1. Si3Ge (P-4m2) with As on 4.17% of the Si sites (1.5×10²¹ cm⁻³), ordered alloy, periodic array of neutral dopants, site beside 2 Si and 2 Ge, at the undoped r2SCAN lattice, site symmetry mm2, no spin-orbit coupling: HSE06 on r2SCAN geometries (remark: not checked against measurements; another form is close in energy, and other methods may prefer it; the sampled k-points may miss some valleys) Fermi level relative to the conduction band minimum of the undoped host at the same electron concentration with a jellium background 0.549 eV